| Compound | Symmetry | Method | Result |
|---|---|---|---|
| Pd7Al3 | C2/m, monoclinic | r2SCAN meta-GGA | interband ε2 (3 eV) 10; interband ε2 (5 eV) 5.3 |
| La3Cu2Ga7 | R-3m, rhombohedral | r2SCAN meta-GGA | interband ε2 (3 eV) 17; interband ε2 (5 eV) 8.5 |
| ScWTcOs | F-43m | r2SCAN meta-GGA | interband ε2 (0.5 eV) 27; interband ε2 (0.75 eV) 41; interband ε2 (1 eV) 38; interband ε2 (1.25 eV) 20; interband ε2 (1.5 eV) 19; interband ε2 (2 eV) 35 |
| europium dicarbide | I4/mmm, tetragonal | r2SCAN meta-GGA | interband ε2 (3 eV) 1.3; interband ε2 (5 eV) 2.8 |
| Ta2MoRh | P4/mmm | r2SCAN meta-GGA | interband ε2 (3 eV) 20; interband ε2 (5 eV) 16 |
| Ca3In5Br12 | P-62m, hexagonal | r2SCAN+rVV10 | interband ε2 (0.5 eV) 8.3; interband ε2 (0.75 eV) 1.6; interband ε2 (1 eV) 0.56; interband ε2 (1.25 eV) 0.17; interband ε2 (1.5 eV) 0.09; interband ε2 (2 eV) 0.26 |
| MgCu3 | P63/mmc, hexagonal | r2SCAN meta-GGA | interband ε2 (0.5 eV) 35; interband ε2 (0.75 eV) 24; interband ε2 (1 eV) 39; interband ε2 (1.25 eV) 26; interband ε2 (1.5 eV) 11; interband ε2 (2 eV) 6.0 |
| Zr3Ir2PtZn3 | P-62m, hexagonal | r2SCAN meta-GGA | interband ε2 (0.5 eV) 105; interband ε2 (0.75 eV) 52; interband ε2 (1 eV) 39; interband ε2 (1.25 eV) 24; interband ε2 (1.5 eV) 17; interband ε2 (2 eV) 17 |
| FrPbSb | C2/m, monoclinic | r2SCAN+rVV10 | interband ε2 (0.5 eV) 0.12; interband ε2 (0.75 eV) 2.1; interband ε2 (1 eV) 5.2; interband ε2 (1.25 eV) 4.4; interband ε2 (1.5 eV) 4.2; interband ε2 (2 eV) 7.0 |
| Cu9Ga2Al | P4/mmm | r2SCAN meta-GGA | interband ε2 (3 eV) 8.4; interband ε2 (5 eV) 7.0 |
| Zr4NiSi4 | C2/m, monoclinic | r2SCAN meta-GGA | interband ε2 (3 eV) 14; interband ε2 (5 eV) 12 |
| NdFe4P12 | Im-3, cubic | r2SCAN meta-GGA | interband ε2 (0.5 eV) 16; interband ε2 (0.75 eV) 4.9; interband ε2 (1 eV) 3.7; interband ε2 (1.25 eV) 1.6; interband ε2 (1.5 eV) 2.9; interband ε2 (2 eV) 14 |
| CaNiAl4 | Cmcm | r2SCAN meta-GGA | interband ε2 (3 eV) 16; interband ε2 (5 eV) 5.6 |
| Ca3Mg2Sb4 | C2/m, monoclinic | r2SCAN+rVV10 | interband ε2 (3 eV) 16; interband ε2 (5 eV) 8.4 |
| Sc6GeS5 | C2/m | r2SCAN meta-GGA | interband ε2 (0.5 eV) 15; interband ε2 (0.75 eV) 4.7; interband ε2 (1 eV) 2.4; interband ε2 (1.25 eV) 1.7; interband ε2 (1.5 eV) 1.6; interband ε2 (2 eV) 3.9 |
| HfBi2 | I4/mcm, tetragonal | r2SCAN+rVV10 | interband ε2 (3 eV) 22; interband ε2 (5 eV) 10 |